{"formula": "1 ML H(fcc)/Ru(0001)", "case": "surface Ru atom (bonded to 3 H and 9 Ru, and to S of the adsorbate; 0.1 Å above the adsorbate-free surface's top heavy atom; one of 3 alike) beside adsorbed atomic S, adsorbate coverage of 0.99 per nm²", "xc": "r2SCAN on r2SCAN+rVV10 geometries", "ground-state q_Bader(Ru) [e]": 0.23, "q_Bader(Ru) with the core hole (hole charge included) [e]": -0.09}
{"formula": "clean (110)-oriented RuAl surface", "case": "surface Ru atom (bonded to 6 Al and 4 Ru, and to O of the adsorbate; 0.1 Å above the adsorbate-free surface's top heavy atom; one of 2 alike) beside reacted W(CO)6 (split into C4O4W (on Al and Ru) and 2 × CO (on Ru)), adsorbate coverage of 1.00 per nm²", "xc": "r2SCAN on r2SCAN+rVV10 geometries", "remark": "other products may be lower", "ground-state q_Bader(Ru) [e]": -1.51, "q_Bader(Ru) with the core hole (hole charge included) [e]": -1.38}